## ordered Ba0.125Sr0.875Sn2 (Pm)
hybrid DFT (HSE06) results
mixing energy relative to BaSn2 and SrSn2 in the Pnma structure: 8.573 meV/atom

## ordered Ba0.75Sr0.25Sn2 (Pmn21)
optB88-vdW results
remark: doubtful: it includes the strain energy of another functional's geometry
mixing energy relative to BaSn2 and SrSn2 in the Pnma structure: -5.831 meV/atom